Simulation summary

[r2SCAN] Co12Eu2P7 [P-6, no. 174]: Bader partial charge averaged over Eu sites = 1.34 e, Bader partial charge averaged over Co sites = 0.16 e, Bader partial charge averaged over P sites = -0.66 e
[r2SCAN] Pt2RhV [Ama2, no. 40]: plasma energy = 3.22 eV, root mean square (RMS) electron velocity on the Fermi surface = 2.71 ×10⁵ m/s, ρ_0 × λ = 14.7 ×10⁻¹⁶ Ω m², lowest plasma frequency ω_p = 2.44 eV, plasma frequency along the direction where it is highest = 3.57 eV, ρλ product along the best axis = 12.3 ×10⁻¹⁶ Ω m²